First-principles data

According to MACE-MPA-0 (machine-learned potential), the (11-20) surface of MnFeTe2 [P-3m1] (4.1 Å film) has a surface formation energy of 0.14 J/m^2.
According to SevenNet-0 (machine-learned potential), the (100) facet of Ge1 Ni2 Si1 [Pmn21] (film 10.2 angstroms in thickness) has a surface formation energy of 1.26 J/m^2.
At the SevenNet-0 (machine-learned potential) level, the (11-20) facet of C3 Ge2 Si4 Sn1 [R3m] (film 7.0 angstroms in thickness) shows a surface formation energy of 0.67 J/m^2.
At the PET-MAD-S 1.6 (machine-learned potential) level, the (100) surface of D023 ZrAl3 [I4/mmm] (6.0 Å film) shows a surface formation energy of 1.75 J/m^2.
According to optB88-vdW, the (11-20) facet of Cd2 Hg1 Se1 Te2 [P3m1] (film 9.0 angstroms in thickness) (remark: doubtful: it includes the strain energy of another functional's geometry) has a surface formation energy of 0.29 J/m^2.
According to GGA-PBE, the (100) facet of Co3 Fe1 [P2/m] (film 8.4 angstroms in thickness) (remark: doubtful: it includes the strain energy of another functional's geometry) has a surface formation energy of 2.50 J/m^2.
At the GGA-PBEsol level, the (110) facet of La1 Mg3 [Fm-3m] (film 7.9 angstroms in thickness) shows a surface formation energy of 0.93 J/m^2.
At the r²SCAN level, the (110) facet of alpha-YbH2 (film 4.4 angstroms in thickness) (remark: doubtful: it includes the strain energy of another functional's geometry) shows a surface formation energy of 0.97 J/m^2.
According to r²SCAN, the (110) surface of CaAu2Cd [Fm-3m] (7.3 Å film) has a surface formation energy of 0.67 J/m^2.
According to LDA, the (0001) facet of Cu2 Hf1 P2 [P-3m1] (film 18.2 angstroms in thickness) (remark: doubtful: it includes the strain energy of another functional's geometry) has a surface formation energy of 0.83 J/m^2.
At the GGA-PBEsol level, the (100) facet of Ge1 Mo1 Si1 [I4mm] (film 11.5 angstroms in thickness) (remark: doubtful: it includes the strain energy of another functional's geometry) shows a surface formation energy of 2.54 J/m^2.
According to GGA-PBE, the (0001) facet of Ag2 Au1 [P-3m1] (film 14.5 angstroms in thickness) has a surface formation energy of 0.80 J/m^2.
According to GGA-PBE, the (001) facet of Fe1 K1 Se2 [C2/c] (film 5.2 angstroms in thickness) (remark: not the ground state) has a surface formation energy of 0.38 J/m^2.
At the optB88-vdW level, the (001) facet of Ag1 Ca1 Zn1 [C2/m] (film 21.1 angstroms in thickness) (remark: doubtful: it includes the strain energy of another functional's geometry) shows a surface formation energy of 0.91 J/m^2.
At the GGA-PBE level, the (110) surface of LuAu2In [Fm-3m] (4.9 Å film) shows a surface formation energy of 0.79 J/m^2.
At the GGA-PBEsol level, the (11-20) facet of Ca1 Sb2 Zn2 [P-3m1] (film 4.4 angstroms in thickness) shows a surface formation energy of 0.50 J/m^2.